Computed values

a free-standing Hf0.5Zr0.5O2 slab (parent phase: antipolar orthorhombic Pbca, orientation: (210), cation layers: 12) (indices defined for lattice constants 10.0, 5.2, 5.1 Å, hafnium and zirconium occupying alternate planes, nothing adsorbed) was studied in r2SCAN+rVV10 (remark: not checked against measurements; the k-mesh can miss a band edge), where its EA (bulk band edge, higher-vacuum-level surface) equals 1.87 eV and its EA (bulk band edge, lower-vacuum-level surface) equals 1.68 eV.

Within r2SCAN+rVV10, a freestanding HfO2 membrane with (112) faces and 8 cation layers, derived from the tetragonal P42/nmc polymorph (Miller indices referred to a 3.6 × 3.6 × 5.2 Å cell, under +1.5% biaxial strain, clean surfaces) (remark: not checked against measurements; it may have no barrier to the lower form; only metastable; the k-mesh can miss a band edge) is found to have an EA (bulk band edge, higher-vacuum-level surface) of 1.99 eV and an EA (bulk band edge, lower-vacuum-level surface) of 1.20 eV.